Computed values

When F on C's site in C [Fd-3m] (charge 0, spin 3/2, about C3v symmetry, nucleus: C with 4 C at 1.47 to 1.55 Å, 1.47 Å from the atom with the most spin, mean of 3 alike) is calculated with DD-PBE0 on HSE06 geometries (remark: a state with opposed spins is lower; not HSE06's ground state), the ¹³C Fermi contact term a is -10.0 MHz, the axial component b of the carbon-13 hyperfine tensor (A∥ = a + 2b) is 0.54 MHz and the spin density integrated over the atom's Voronoi cell is 0.000 electrons.
We ran r2SCAN on HSE06 geometries on F on C's site next to a vacancy of Si in 4H-SiC [P63mc] (4H polytype, charge -2, spin 1/2, on the hexagonal site of Si and the quasi-cubic site of C, about C1 symmetry, nucleus: C with 3 Si at 1.78 to 1.79 Å, 3.35 Å from the atom with the most spin) (remark: in a test radical the isotropic part was over 25% off the all-electron value) and found that its ¹³C Fermi contact term a is 25.9 MHz and its axial component b of the carbon-13 hyperfine tensor (A∥ = a + 2b) is 6.50 MHz.
We ran HSE06 on a C_{Si} center in quartz (SiO₂) [P3₂21] (charge -1, spin 1/2, about C1 symmetry, nucleus: C with 3 O at 1.33 to 1.36 Å, part of the defect and with the most spin) (remark: this charge is never the stable one) and found that its ¹³C Fermi contact term a is 425 MHz, its axial component b of the carbon-13 hyperfine tensor (A∥ = a + 2b) is 72.3 MHz, its spin density integrated over the atom's Voronoi cell is 0.667 electrons, its atomic s spin population ρs (PAW sphere) is 0.066 electrons and its p-projected spin magnetization within the atom's PAW sphere is 0.354 electrons.